Computed values

| Crystal | Symmetry | System | Method | Remark | Result |
|---|---|---|---|---|---|
| SrAl2Se4 | Cccm | - | PBEsol+D3(BJ) | - | electron effective mass 0.21 m_e |
| S2Se2SnZr | P3m1, No. 156 | under uniaxial strain of +2% in the [1-100] direction | PBE+D3(BJ) | doubtful | electron effective mass 0.43 m_e |
| sinoite (N2OSi2) | - | - | DFT (r2SCAN) | - | lowest zone-centre optic mode frequency (negative when imaginary) 184.7 cm^-1 |
| CdMnSSe | R3m | -1% biaxial strain in the (0001) plane | DFT-PBEsol | - | electronic density of states near the Fermi level (within about 0.4 eV) 0.210 states/eV per atom; maximum atom-resolved spin moment 4.102 μB; strain energy per atom 1.508 meV atom⁻¹; average in-plane stress (tensile positive) -1.105 GPa |